CF2 adsorbed on α-quartz SiO2(0001) with 9.7 geminal silanols per nm², coverage 0.70 per nm², reacted: CHOF2 (with OH from the surface, on Si)
functional: HSE06-D3//r²SCAN+rVV10
remark: the same calculation in r2SCAN+rVV10 missed its lab check; other products may be lower
reactive adsorption energy E_ads vs. gas-phase adsorbate (more negative = stronger binding): -1.31 eV